{"formula": "bare Si(001)-2×1", "case": "band of the antisymmetric deformation of GeH3 bonded to Ge (2 modes per cell) at the reacting site after the step GeH4(g) → GeH3* + H* (at neighbouring atoms of two dimers in one row (bare Ge and bare Ge)), computational cell 2.4 nm² in area", "xc": "DFT (PBEsol)", "remark": "the product may have lower forms", "ω_harm (intensity-weighted mean) [1/cm]": 841}
{"formula": "hydroxylated monoclinic HfO2(-111), with 2.3 terminal OH and 2.3 bridging OH per nm²", "case": "band of the bend of OH bonded to two Hf (the higher in wavenumber of 2 such; one mode per cell) at the reacting site before the step O-H* + SiMe3Cl → O-SiMe3* + HCl, 1.3 nm² cell", "xc": "rev-vdW-DF2", "remark": "such values missed their lab check in r2SCAN+rVV10", "ν̃_harm [1/cm]": 1080}
{"formula": "alpha-Al₂O₃", "sg": "R3̄c", "case": "defect pair of a C-for-Al substitution and a Ca-for-Al substitution, charge 0, C1 symmetry, local vibrational mode: the highest of 3, mainly a stretch of O-C", "xc": "DFT (r2SCAN)", "remark": "its lab check passed, but had no case like this", "ν_harm [1/cm]": 1588, "harmonic vibrational wavenumber after ¹²C → ¹³C isotopic substitution of the defect's C [1/cm]": 1545, "harmonic LVM frequency with one ¹⁶O located 1.25 Å from the defect C replaced by ¹⁸O [1/cm]": 1567}
{"formula": "(101) surface of α-cristobalite SiO₂ with 4.9 Q³ silanols/nm²", "case": "band of the O-H stretch of hydrogen-bonded OH bonded to Si (one mode per cell) at the reacting site after the step Mo(CO)6 → Mo(CO)5* + CO, computational cell 1.6 nm² in area", "xc": "DFT (PBEsol)", "remark": "such values missed their lab check in r2SCAN+rVV10; the product may have lower forms", "ν̃_harm [1/cm]": 3496}
{"formula": "β-Si3N4(0001) with 6.0 NH2 and 6.0 NH per nm²", "case": "band of the Si-C stretch of CH2 bonded to C and Si (mixed with the skeletal bend at Si bonded to C, two Cl and N; 2 modes per cell) at the reacting site after the step N-H* + Si(nPr)Cl3 → N-Si(nPr)Cl2* + HCl, 1.5 nm² cell", "xc": "rev-vdW-DF2", "remark": "such values missed their lab check in r2SCAN+rVV10; the product may have lower forms", "ω_harm (intensity-weighted mean) [1/cm]": 730}